compound, space group, theory, result
Na4LiCe3O8, R-3m, r2SCAN+U, local magnetic moment on Ce 0.33 μB
Cr2Co3Zn, P4/mmm, r²SCAN, local magnetic moment on Cr 1.34 μB; local magnetic moment on Zn -0.05 μB
HfNbTe₄, C2/m, r2SCAN+rVV10, local magnetic moment on Hf 0.03 μB; local magnetic moment on Nb 0.37 μB
Zr₂Ti₃Nb₂, C2/m, r²SCAN, local magnetic moment on Zr -0.11 μB; local magnetic moment on Nb -0.25 μB
ScHf₅Si₄, P4/m, r²SCAN, local magnetic moment on Sc 0.16 μB
Na₂Ag₂USe₄, C2/m, r²SCAN, local magnetic moment on U 2.06 μB
Na₃Mn₂InSe₆, C2/m, r²SCAN, local magnetic moment on Mn 4.03 μB
MnPd₅Au₆, Cmmm, r²SCAN, local magnetic moment on Mn 4.33 μB